- Al5Fe (space group Pmma): r2SCAN imaginary part of the interband dielectric function at 0.5 eV 54, imaginary part of the interband dielectric function at 0.75 eV 57, imaginary part of the interband dielectric function at 1 eV 44, imaginary part of the interband dielectric function at 1.25 eV 37, imaginary part of the interband dielectric function at 1.5 eV 43, imaginary part of the interband dielectric function at 2 eV 40
- Sn3Ag8La (space group P3m1): r2SCAN imaginary part of the interband dielectric function at 3 eV 9.5, imaginary part of the interband dielectric function at 5 eV 4.7
- Mg6ScS8 (space group Fm-3m): r2SCAN imaginary part of the interband dielectric function at 3 eV 0.04, imaginary part of the interband dielectric function at 5 eV 3.7
- Sc2Pd3Ga (space group P-3m1): r2SCAN imaginary part of the interband dielectric function at 3 eV 7.4, imaginary part of the interband dielectric function at 5 eV 12
- Zr4C2BiAs (space group P-6m2): r2SCAN imaginary part of the interband dielectric function at 3 eV 11, imaginary part of the interband dielectric function at 5 eV 9.5
- Au2PtY3 (space group P4/mmm): r2SCAN imaginary part of the interband dielectric function at 3 eV 6.2, imaginary part of the interband dielectric function at 5 eV 9.3
- Sc2NiP (space group Amm2): r2SCAN imaginary part of the interband dielectric function at 0.5 eV 26, imaginary part of the interband dielectric function at 0.75 eV 20, imaginary part of the interband dielectric function at 1 eV 26, imaginary part of the interband dielectric function at 1.25 eV 17, imaginary part of the interband dielectric function at 1.5 eV 21, imaginary part of the interband dielectric function at 2 eV 19
- PdNi8S8 (space group Fm-3m): r2SCAN imaginary part of the interband dielectric function at 3 eV 4.2, imaginary part of the interband dielectric function at 5 eV 5.2
- In5Rh4Ru (space group P4/mmm): r2SCAN imaginary part of the interband dielectric function at 0.5 eV 37, imaginary part of the interband dielectric function at 0.75 eV 27, imaginary part of the interband dielectric function at 1 eV 26, imaginary part of the interband dielectric function at 1.25 eV 22, imaginary part of the interband dielectric function at 1.5 eV 19, imaginary part of the interband dielectric function at 2 eV 16
- InPd2Y3 (space group P4/mmm): r2SCAN imaginary part of the interband dielectric function at 0.5 eV 33, imaginary part of the interband dielectric function at 0.75 eV 34, imaginary part of the interband dielectric function at 1 eV 21, imaginary part of the interband dielectric function at 1.25 eV 17, imaginary part of the interband dielectric function at 1.5 eV 14, imaginary part of the interband dielectric function at 2 eV 14
- AlPtNiLa (space group R3m): r2SCAN imaginary part of the interband dielectric function at 3 eV 9.1, imaginary part of the interband dielectric function at 5 eV 5.5
- ScNdSi (space group I4/mmm): r2SCAN imaginary part of the interband dielectric function at 3 eV 11, imaginary part of the interband dielectric function at 5 eV 9.0